Computed values

r2SCAN run on hexagonal lanthanum oxide, Al_{La}–V_{O}, charge +2, at a 6-fold site of O, 4-fold site of O and a 4-fold site of O, C1 symmetry, local vibrational mode: the 2nd highest of 4, mainly a stretch of O-Al finished: modal KE fraction (O neighbour, 1.80 Å from defect Al) = 0.54, fraction of the mode's kinetic energy localized on the defect's Al atom = 0.23, modal KE fraction (O neighbour, 1.81 Å from defect Al) = 0.13, angle of the mode eigenvector to the crystallographic c axis at the defect's aluminum atom = 85 °
r2SCAN run on zinc-blende gallium phosphide, S_{P}–Hᵢ, charge 0, C3v symmetry, local vibrational mode: the 3rd highest of 3 found about its light atoms, 2-fold degenerate, in a phonon gap finished: fraction of the mode's kinetic energy localized on the defect's S atom = 0.76, fraction of the mode's kinetic energy on a Ga atom 2.37 Å from the defect's S atom (largest fraction among 3 such atoms) = 0.05, fraction of the mode's kinetic energy on a Ga atom 2.37 Å from the defect's S atom (2nd largest fraction among 3 such atoms) = 0.05, squared amplitude of the normalised mass-weighted eigenvector on a Ga atom 2.37 Å from the defect S, 3rd largest of 3 such values = 0.05
r2SCAN run on 4H-silicon carbide (P6₃mc, hexagonal), C_{Si}–Mg_{Si}, 4H polytype, charge -2, C1 symmetry, local vibrational mode: the 3rd highest of 4, mostly of atoms other than the defect's C, in a phonon gap finished: fractional contribution to the mode kinetic energy from one C neighbor 1.59 Å from the defect's C = 0.31, fractional contribution to the mode kinetic energy from one C neighbor 1.70 Å from the defect's C = 0.10, fractional contribution to the mode kinetic energy from one C neighbor 1.66 Å from the defect's C = 0.10, fractional contribution to the mode kinetic energy from one C neighbor 1.71 Å from the defect's C = 0.09, fraction of the mode's kinetic energy localized on the defect's C atom = 0.07, fraction of the mode's kinetic energy on a nearby Mg atom = 0.02
r2SCAN run on cubic zinc telluride, V_{Te}–Hᵢ, charge +1, C2v symmetry, local vibrational mode: the 2nd highest of 4 found about its light atoms, a bend or wag of H across its bonds to Zn and Zn finished: fraction of the mode's kinetic energy localized on the defect's H atom = 0.99, vibration angle of the defect's H atom from a ⟨100⟩ direction = 0 °
r2SCAN run on wurtzite gallium nitride (P6₃mc, hexagonal), S_{N}–V_{Ga}, charge -1, C1 but nearly Cs symmetry, local vibrational mode: the 4th highest of 4, in a phonon gap finished: fraction of the mode's kinetic energy localized on the defect's S atom = 0.37, kinetic energy fraction of the mode localized on the larger contributor of the 2 Ga neighbors at 2.26 Å from the defect S = 0.21, fraction of the mode's kinetic energy on a Ga atom 2.26 Å from the defect's S atom (smaller fraction of 2 such atoms) = 0.09, squared amplitude of the normalized mass-weighted eigenvector on a Ga atom 2.24 Å from the defect S = 0.06, angle of the mode eigenvector to the crystallographic c axis at the defect's sulfur atom = 79 °
r2SCAN run on zinc-blende SiGe, B_{Ge}–P_{Ge}, an ordered alloy, charge 0, Cs symmetry, local vibrational mode: the 6th highest of 10, mostly of atoms other than the defect's B and P, in a phonon gap finished: squared amplitude of the normalised mass-weighted eigenvector on a Si atom 2.10 Å from the defect B, 3rd largest of 3 such values = 0.03, fraction of the mode's kinetic energy localized on the defect's P atom = 0.02
r2SCAN run on wurtzite AlN (P63mc), B on Al's site next to Sc on Al's site, charge 0, C1 symmetry, local vibrational mode: the highest of 2, mainly a stretch of N-B, in a phonon gap finished: fraction of the mode's kinetic energy localized on the defect's B atom = 0.19, modal KE fraction (N neighbour, 1.66 Å from defect B) = 0.14, modal KE fraction (N neighbour, 1.62 Å from defect B) = 0.12, modal KE fraction (N neighbour, 1.68 Å from defect B) = 0.06, modal KE fraction (N neighbour, 1.73 Å from defect B) = 0.03
r2SCAN run on rutile SnO2 (P42/mnm), Ga on Sn's site next to interstitial H, charge 0, Cs symmetry, local vibrational mode: the 4th highest of 4, mostly of atoms other than the defect's H, in a phonon gap finished: modal KE fraction (O neighbour, 0.98 Å from defect H) = 0.53, fraction of the mode's kinetic energy on a nearby O atom (larger contribution of 2 such atoms) = 0.09, fractional contribution of a nearby oxygen atom to the kinetic energy of the mode (lesser of 2 such contributions) = 0.09, fraction of the mode's kinetic energy on a nearby Ga atom = 0.03
r2SCAN run on α-quartz GeO2 (P3121), N on O's site next to interstitial H, charge 0, C1 symmetry, local vibrational mode: the 3rd highest of 3, a bend or wag of H across its bond to N, in a phonon gap finished: fraction of the mode's kinetic energy localized on the defect's H atom = 0.48, fraction of the mode's kinetic energy localized on the defect's N atom = 0.32, squared amplitude of the normalized mass-weighted eigenvector on a Ge atom 1.81 Å from the defect N = 0.06, squared amplitude of the normalized mass-weighted eigenvector on a Ge atom 1.80 Å from the defect N = 0.06, angle of the mode eigenvector to the crystallographic c axis at the defect's hydrogen atom = 40 °
r2SCAN run on bixbyite indium oxide, W_{In}–Oᵢ, charge +1, C1 symmetry, local vibrational mode: the 3rd highest of 5, mostly of atoms other than the defect's O finished: modal KE fraction (O neighbor, 2.59 Å from defect O) = 0.30, modal KE fraction (O neighbor, 2.51 Å from defect O) = 0.20, modal KE fraction (O neighbor, 2.31 Å from defect O) = 0.18, fraction of the mode's kinetic energy localized on the defect's O atom = 0.06, modal KE fraction (O neighbor, 2.39 Å from defect O) = 0.03
r2SCAN run on HfO2 (Pca21), C on O's site next to Y on Hf's site, charge +1, at a 3-fold site of O, C1 symmetry, local vibrational mode: the only one finished: fraction of the mode's kinetic energy localized on the defect's C atom = 0.83, fraction of the mode's kinetic energy on an O atom 1.52 Å from the defect's C (larger fraction of 2 such atoms) = 0.07, kinetic energy distribution (KED) fraction for the more weakly contributing of 2 O atoms located 1.52 Å from the defect C = 0.06
r2SCAN run on diamond-cubic germanium, B_{Ge}–N_{Ge}, at the measured lattice, charge 0, C3v symmetry, local vibrational mode: the 3rd highest of 3 finished: fraction of the mode's kinetic energy localized on the defect's B atom = 0.88, fraction of the mode's kinetic energy on a Ge atom 2.08 Å from the defect's B atom (largest fraction among 3 such atoms) = 0.02, fraction of the mode's kinetic energy on a Ge atom 2.08 Å from the defect's B atom (2nd largest fraction among 3 such atoms) = 0.02, squared amplitude of the normalised mass-weighted eigenvector on a Ge atom 2.08 Å from the defect B, 3rd largest of 3 such values = 0.02, vibration angle of the defect's B atom from a ⟨111⟩ direction = 0 °